GaTl2ScSe4 [P2/m] was studied in PET-OMat-S (machine-learned potential), where its shear modulus (VRH average) equals 18.61 GPa and its Young's modulus (Voigt–Reuss–Hill average) equals 48.69 GPa.